According to DFT (r2SCAN), an O atom (bonded to 1 In and 2 Ga; 3.50 Å from the defect) at interstitial H (charge -1; as a hydroxyl; nearest metals Ga at 2.4 Å, In at 2.7 Å, Ga at 2.8 Å, Ga at 3.1 Å and Ga at 3.2 Å) in amorphous indium gallium oxide with an atomic In:Ga ratio of 1:2 (remark: not checked against measurements; a learned potential made the glass; metals trap two of the electrons, and in HSE06 such forms are almost never as stable as charge +1; includes a lasting rearrangement of the glass; without the cell's charged background, about 0.2 eV higher per unit of positive charge; with the core hole its sign may differ) has an initial-state ΔBE(O 1s) vs. the O mean in the defect-free film of -0.78 eV and a defect-induced initial-state shift in the O 1s binding energy of the same atom of 0.05 eV.
According to RPBE on rescaled r2SCAN geometries, an extra F atom in amorphous Ta50N32O18 (mean over cells, without zero-point energy) (remark: not checked against measurements; a site's energy may be too low, if the glass itself settled; a cell of the glass isn't fully settled; a most stable site has a host atom moved to another place, and a lower one may have been missed; a learned potential made the glass) has an energy of solution per solute atom at the most favorable site with respect to gas-phase F$_{2}$ of -3.70 eV.
At the hybrid DFT (HSE06) level, Ti on the Li site ($\mathrm{Ti_{Li}}$) in ferroelectric LiNbO$_{3}$ (remark: a less sure level; may be too deep; less sure for a partly filled d or f shell; a charge may not be stable; the host's gap is unsure; this method missed its lab check) shows a transition level ε(+/0) measured down from the CBM of 0.45 eV.
At the vdW-DF2 level, Ti(OiPr)4 adsorbed on bare Pd(111) (coverage 0.61 per nm², intact) (remark: the same calculation in r2SCAN+rVV10 missed its lab check) shows an adsorbate binding energy E$_{b}$ (more negative = stronger binding) of -1.40 eV.
According to r2SCAN+rVV10, one Cl2 molecule in standard-density a-SiO$_{2}$ network prepared by the bond-switch technique (at one cell's bottleneck, in a ring of 8 Si and 8 O atoms, centred 2.08 Å from the nearest atom of the undisturbed glass, closest contact Cl to O 2.68 Å, at the transition state) (remark: the glass is a bond-switching model) has an atoms-in-molecules (AIM) net molecular charge of 0.02 e, a molecular bond length d of 1.979 Å, a largest shift in position of a host atom of 0.64 Å and a distortion energy of the glass matrix of 0.97 eV.
At the r2SCAN+rVV10 level, In on the Bi site ($\mathrm{In_{Bi}}$) in rhombohedral Bi$_{2}$Se$_{3}$ (space group R-3m) shows a Q$_{Bader}$(In), q = 0 of 1.21 e.
At the harmonic transition-state theory on optB88-vdW//rev-vdW-DF2 level, the reaction H2* → 2 H* on Al-terminated γ-TiAl(110) precovered with 13.9 N per nm² (1.37 nm² cell) (remark: the same calculation in rev-vdW-DF2 missed its lab check on clean surfaces' barriers; the layer has a lower arrangement that the search missed; the surface itself rearranges; counts from the reactant's rearranged layer; the top may be too high, as its layer is in a higher form than the reactant's; may include a further rebuilding of the surface; a lower path may have been missed) shows a log10 of the reactive sticking probability at 300 °C, assuming no blocking by the layer of -4.9.
According to HSE06 on r2SCAN geometries, an O atom (bonded to 3 In at 2.01 to 2.03 Å) in amorphous indium gallium oxide with an atomic In:Ga ratio of 2:1 (defect-free, quenched sample 6) (remark: such values missed their lab check; a learned potential made the glass) has a ¹⁷O quadrupolar coupling constant C_Q of 5.64 MHz.
According to rev-vdW-DF2, the band of the antisymmetric N-H stretch of hydrogen-bonded NH2 bonded to Hf and Si (one mode per cell) at the reacting site after the step N-HfCl3* + N2H4 → N-HfCl2(NHNH2)* + HCl (earlier: HfCl4 binds at N-H and loses Cl as HCl) on β-Si3N4(0001) with 6.0 NH2 and 6.0 NH per nm² (1.5 nm² cell) (remark: such values missed their lab check in r2SCAN+rVV10; the product may have lower forms) has a harmonic vibrational wavenumber ν̃ of 3379 cm-1.
According to RPBE + transition-state theory with a kT/h prefactor, a Si dangling bond (backed by two Si and one Ge, a centre of the Pb family) near the interface of SiO$_{2}$ on Si$_{0.5}$Ge$_{0.5}$(001) strained to the silicon lattice (0.9 Å into the Si0.5Ge0.5 from interface 1, total charge 0, reaction: Si-H + HF → Si-F + H2) (remark: one path at one site in one model; not checked against measurements) has a base-10 logarithm of the zero-point-corrected forward rate in s⁻¹ at 125 °C of -3.1 and a base-10 logarithm of the zero-point-corrected forward rate in s⁻¹ at 400 °C of 3.7.
According to DFT (r2SCAN), an O atom (bonded to 4 In; 3.02 Å from the defect) at an O vacancy with one H 2.6 Å away (charge -1; as H on metal; the missing O was bonded to 4 In; the metals nearest to the vacant site are In at 1.8 Å, In at 2.1 Å, In at 2.3 Å, In at 3.0 Å and In at 3.9 Å) in amorphous In2O3 (remark: not checked against measurements; a learned potential made the glass; it may ionize in a larger cell; metals trap two of the electrons, and in HSE06 such forms are almost never as stable as charge +1; without the cell's charged background, about 0.2 eV higher per unit of positive charge; with the core hole its sign may differ) has an initial-state ΔBE(O 1s) vs. the O mean in the defect-free film of 0.48 eV and a defect-induced initial-state shift in the O 1s binding energy of the same atom of 0.02 eV.
According to PBEsol on r2SCAN+rVV10 geometries, a shorted capacitor of polar (Pca21) Hf0.5Zr0.5O2 (111) between Pt(111) electrodes (6 cation planes thick, ordered alloy, fcc Pt strained to fit the film, abrupt single-domain model, polarization counted from cubic fluorite, polarized from bottom to top, with one O vacancy just under cation plane 3 from the bottom (by its place in the cubic fluorite), on a site that is threefold in the bulk, one per 45 Å², neutral cell) (remark: not checked against measurements; an electrode reconstructed; includes a local reversal of the film's polarization; the defect may be spread over several sites; includes a change in the film far from the defect; includes a slide or shear of the stack; includes the electrode's rearranging) has an uncorrected vacancy formation energy referenced to O$_{2}$ at 0 K of 3.78 eV.
According to rev-vdW-DF2//r2SCAN+rVV10, O$_{3}$ adsorbate on Ge(111) with a complete Ge–H termination layer (coverage 0.80 per nm², reacted: split into O (on Ge) and O2 (on Ge), 1 O-O bond opened) (remark: not checked against measurements; other products may be lower) has a reactive adsorption energy relative to the gas-phase molecule (negative = exothermic) of -4.28 eV.
At the rev-vdW-DF2 level, AlH3(N(CH3)3) adsorbed on Al-terminated θ-CuAl2(001) precovered with 1.1 iPr-amd per nm² (1.83 nm² cell, iPr-amd: N,N'-diisopropylacetamidinate) shows a Bader net charge Q$_{ads}$ of -0.77 e, a change in work function due to adsorption of -0.46 eV and a highest harmonic vibrational frequency of the adsorbate of 3047 cm-1.
According to HSE06 on r2SCAN geometries, interstitial Ge in amorphous Si$_{2}$N$_{2}$O (charge 0, mean over cells) (remark: not checked against measurements; a learned potential made the glass; a lower path may be missing; the guest binds to a flaw of the glass in some cells) has a migration barrier over 10 Å from the lowest-energy site of 3.51 eV.
According to PBEsol on r2SCAN geometries, Ta diffusion via vacancies in ZrSi$_{2}$ (space group Cmcm) (on Zr's site, paired with a vacancy of Zr, axes c < a < b) (remark: the same calculation in r2SCAN missed its lab check) has a Q at fixed vacancy concentration of 5.27 eV.
At the rev-vdW-DF2 level, the elementary step *NiCl → *Ni + *Cl on the Al-terminated (100) surface of NiAl shows a Ni-Cl separation at the saddle point for the dissociating bond of 2.93 Å, an absolute value of the transition-state imaginary frequency, frozen slab of 95 cm-1, a net adsorbate charge at the transition state from Bader analysis of -2.32 e and a zero-point vibrational energy correction to the forward reaction barrier of -0.01 eV.
At the r2SCAN ΔSCF on HSE06 geometries level, an O atom (bonded to 2 Hf at 1.94 to 1.97 Å with an angle of 136°; 2.4 Å from the defect's centre; 7.0 Å into the amorphous HfO2 from the interface) at an O vacancy (charge 0; 5.3 Å into the amorphous HfO2 from the interface) in a stack of (001)Si/HfO$_{2}$ structure (remark: atoms' shifts narrowly missed their lab check; one small model of the interface) shows an O 1s CLS vs. mean BE inside defect-free a-HfO$_{2}$ of -0.83 eV.
According to hybrid DFT (HSE06), B hopping between interstitial positions in alpha-quartz GeO$_{2}$ (space group P3$_{1}$21) (path: the lowest for long-range travel along one line, charge +3) (remark: depends on the cell's size; a rival form or path lies close; not checked against measurements) has a ΔP$_{min}$, lowest principal value of the transition-state elastic dipole tensor less the orientational average of the ground-state one (P > 0 for expansion) of -3.6 eV, an intermediate principal component of the activation elastic dipole, saddle point minus orientation-averaged ground state (positive if it expands the crystal) of 1.8 eV and a maximum eigenvalue of the elastic dipole difference P$_{saddle}$ − ⟨P$_{gs}$⟩, with ⟨ ⟩ the average over orientations (positive = expansive) of 6.4 eV.
At the r2SCAN+rVV10 level, an m-Hf$_{0.5}$Zr$_{0.5}$O$_{2}$ (110) slab in vacuum (P21/c, 8 cation layers) (Hf and Zr in alternate planes, with 1 NH3 taken up on each face per 38 Å² cell) (remark: not checked against measurements; sensitive to the arrangement of H; the k-mesh can miss a band edge) shows an IE (higher-E$_{vac}$ face) of 4.82 eV and a lower of the two faces' vacuum levels minus the valence band edge energy of 4.65 eV.
According to DFT (r2SCAN), the recoil ejection of HfBr2 from the surface of monoclinic HfO$_{2}$(-111), initially bare, with O replaced by 2 Br at 5.3 per nm² (kick along the outward normal to the group HfBr2 as a whole, which has 3 Hf-Br and 1 Hf-O bonds to the surface and whose Hf lies 2.07 Å below the highest atom, 1.31 nm² cell at 0 K) has a mean Bader charge on the bonded O neighbors before the kick of -1.20 e.
According to r2SCAN on r2SCAN+rVV10 geometries, anatase TiO$_{2}$ (101) (bulk I41/amd, free-standing slab, 6 cation layers) (2×1 cell, bare, doped with 1 Mg for Ti and 1 O vacancy per 39 Å² cell, dopants in the outermost cation layer) (remark: the same calculation in r2SCAN+rVV10 missed its lab check) has a Mg dopant segregation energy from the center of the film (negative favors segregation) of -0.728 eV per Mg.
At the DFT (PBEsol) level, the band of the umbrella of GeH3 bonded to Ge (one mode per cell) at the reacting site after the step Ge2H6(g) → Ge2H5* + H* (at the two atoms of one dimer (bare Ge and bare Ge)) on Si(001)-(2×1) surface terminated with hydrogen except at the reaction site (2.4 nm² cell) (remark: the product may have lower forms) shows a harmonic vibrational wavenumber ν̃ of 746 cm-1.
At the DD-PBE0 on HSE06 geometries level, an Y–Y defect pair ($\mathrm{Y_{Al}}$–$\mathrm{Y_{Al}}$) in alpha-Al$_{2}$O$_{3}$ (charge +2, spin 1, about C1 symmetry, nucleus: Y with 9 O at 2.04 to 2.91 Å, part of the defect, 6.14 Å from the atom with the most spin) (remark: the isotropic part lacks core polarization) shows an isotropic hyperfine constant a of yttrium-89 of 3.95 MHz and a ⁸⁹Y uniaxial hyperfine constant (A∥ − a$_{iso}$)/2 of -0.46 MHz.
According to r2SCAN-D4//ωB97X-D3(BJ), the gas-phase dissociation Ti(NMe2)3(SMe) → Ti(NMe2)2(SMe) + NMe2 (remark: not checked against measurements) has a bond dissociation energy D_0 of 3.37 eV.
At the RPBE//r2SCAN+rVV10 level, the reaction N-H* + WF6 → N-WF5* + HF (first ligand exchange) on NH-terminated TiN(111) with NH at every N site of the next layer (0.93 nm² cell) (remark: r2SCAN+rVV10 missed its lab check on barriers; a higher saddle may lie on the way; a lower path may exist; the path ends above the lowest product, and the step's own rise may be far lower) shows a max(E$_{j}$ − E$_{i}$) over all states i and later states j of the reaction path, including the desorbed state of 2.31 eV.
At the PBEsol ΔSCF on r2SCAN+rVV10 geometries level, an N atom (bonded to 2 C and Si, and to Cu of the surface) of intact adsorbed trimethyl(pyrrolidino)silane on clean Cu(111) (coverage 0.67 per nm²) (remark: its lab check passed, but had no case like this) shows an E$_{B}$(N 1s) (E$_{F}$ = 0, calibrated to one experimental line) of 398.65 eV.
According to DFT (r2SCAN), an In atom (bonded to 6 O; 2.72 Å from the defect) at interstitial H (charge -1; as a hydroxyl; nearest metals In at 2.5 Å, In at 2.5 Å, In at 2.7 Å, Zn at 2.8 Å and In at 2.9 Å) in amorphous indium zinc oxide with an atomic In:Zn ratio of 1:1 (remark: not checked against measurements; a learned potential made the glass; it may ionize in a larger cell; metals trap two of the electrons, and in HSE06 such forms are almost never as stable as charge +1; without the cell's charged background, about 0.2 eV higher per unit of positive charge; with the core hole its sign may differ) has an initial-state ΔBE(In 1s) vs. the In mean in the defect-free film of 0.56 eV and a defect-induced initial-state shift in the In 1s binding energy of the same atom of 0.06 eV.
At the r2SCAN on HSE06 geometries level, a Ta–N defect pair ($\mathrm{Ta_{Zr}}$–$\mathrm{N_{O}}$) in monoclinic ZrO$_{2}$ (charge +1, spin 1/2, on the O site with 3 Zr at a mean 2.09 Å, about C1 symmetry, nucleus: O with 1 Ta at 1.93 Å and 2 Zr at 2.17 to 2.24 Å, 2.67 Å from the atom with the most spin) (remark: this charge is never the stable one; in a test radical the isotropic part was over 25% off the all-electron value) shows a ¹⁷O isotropic hyperfine coupling constant of -18.1 MHz and an electron–nuclear dipolar coupling constant T for ¹⁷O (A∥ = A$_{iso}$ + 2T) of -10.7 MHz.
According to ωB97M-V/SMD//B3LYP-D4, HF$_{2}$⁻ attack on a HfF$_{3}$-OHf(OH)$_{3}$ cluster representing HfO$_{2}$ with Hf–O bond rupture in aqueous medium (3 further explicit waters, etchant at 1 mol/L, a path on which the metal first binds the new group) (remark: this method missed its lab check; the metal has fewer neighbors than in many solids, so may react far more easily than its film; the metal may hold too few waters; ωB97M-V's barriers on metals are below measured ones; forms with a further bridge, which can be much lower, were left out) has a Gibbs free energy barrier at 25 °C (largest rise from the reactants or any preceding minimum) of 56.4 kJ mol⁻¹ and a base-10 logarithm of the per-bond Eyring rate in s⁻¹ at 25 °C and an etchant concentration of 1 mol L⁻¹ of 2.9.
According to r2SCAN ΔSCF on r2SCAN+rVV10 geometries, a Cl atom (bonded to W, and to 2 Rh of the surface; one of 2 alike) of intact adsorbed WCl6 on clean Rh(111) (coverage 1.01 per nm²) (remark: its lab check passed, but had no case like this; at best metastable, as a reacted form is lower) has an E$_{B}$(Cl 2p3/2) (E$_{F}$ = 0, calibrated to one experimental line) of 199.01 eV.
At the DD-PBE0 on HSE06 geometries level, a Si–Li defect pair ($\mathrm{Si_{Al}}$–$\mathrm{Li_{Al}}$) in wurtzite AlN (space group P6$_{3}$mc) (charge 0, spin 1/2, about C1 symmetry, nucleus: Al with 4 N at 1.86 to 1.92 Å, 1.88 Å from the atom with the most spin) shows a quadrupole coupling constant C$_{Q}$(²⁷Al) of -4.59 MHz and a spin density integrated over the atom's Voronoi cell of -0.001 electrons.